Computed values

Task: estimate the hybrid DFT (HSE06) result for SrZnBiF (#129).
Answer: a 4.377 Å, lattice parameter c 9.642 Å, density ρ 6.851 g cm⁻³, mean NN distance 2.675 Å and mean separation ⟨d⟩ between bismuth and its 4 closest neighbors 2.811 Å

Q: What does DFT (PBEsol) give for a Ca₂CuF₈(100) slab (#12) (8.9 Å thick film)?
A: The magnetization M is 0.09 Bohr magnetons per atom.

Q: What does HSE06+D3(BJ) give for BeSe₈ (#1) (distant dopant pair)?
A: The calculated largest gap near EF is 1.083 eV and the calculated HOMO-LUMO gap is 1.083 eV.

Task: estimate the DFT (r2SCAN) result for Zn₈SSeTe₆ (#25).
Answer: a 8.457 Å, length of lattice vector b 8.465 Å and lattice parameter c 5.938 Å